Task: estimate the r2SCAN result for tetragonal Sc$_2$RuCu$_2$ (space group I4/mmm, tetragonal).
Answer: permittivity at 633 nm (ε1) 3.5 and permittivity at 633 nm (ε2) 18

Task: estimate the r2SCAN result for rhombohedral Ti$_2$V$_3$Ni (space group R$\bar{3}$m, rhombohedral).
Answer: permittivity at 633 nm (ε1) -5.8 and permittivity at 633 nm (ε2) 28

Task: estimate the r2SCAN result for orthorhombic Pt$_2$PdGe (space group Fmmm, orthorhombic).
Answer: permittivity at 633 nm (ε1) -0.66 and permittivity at 633 nm (ε2) 34

Task: estimate the r2SCAN result for orthorhombic IrGe$_2$ (space group Cmce, orthorhombic).
Answer: permittivity at 633 nm (ε1) 2.7 and permittivity at 633 nm (ε2) 17